Simulation summary

Formula	Symmetry	Case	Method	Remark	Electron mobility calculated with full electron–phonon matrix elements [cm2/V·s]
3R-AgAlO2	-	carriers: electrons	full matrix elements in PBEsol, on HSE06's bands	-	130
InSbSe3	Pnma	-	full matrix elements in PBEsol, on HSE06's bands	-	97
beryllium gallium tin arsenide BeGa2SnAs4	I-4	carriers: electrons	full matrix elements in PBEsol, on HSE06's bands	not converged	2300
beryllium aluminum carbide BeAl2C2	I-42d	carriers: electrons	full matrix elements in PBEsol, on HSE06's bands	-	1700
AgCuAl2S4	I-42m	-	full matrix elements in PBEsol, on HSE06's bands	-	480
tungsten selenide WSe2	R3m	carriers: electrons	full matrix elements in PBEsol, on HSE06's bands	-	1400
copper aluminum sulfide CuAlS2	Pna21	carriers: electrons	full matrix elements in PBEsol, on HSE06's bands	-	620
ZnGe4Te5	P3m1	carriers: electrons	full matrix elements in PBEsol, on HSE06's bands	-	260
epsilon-In2S3	-	-	full matrix elements in PBEsol, on HSE06's bands	-	920
Al5AsP4	I-4	carriers: electrons	full matrix elements in PBEsol, on HSE06's bands	-	600
Zn2AlAsSe2	Cmc21	carriers: electrons	full matrix elements in PBEsol, on HSE06's bands	-	1000
alpha-GaO(OH)	-	carriers: electrons	full matrix elements in PBEsol, on HSE06's bands	-	220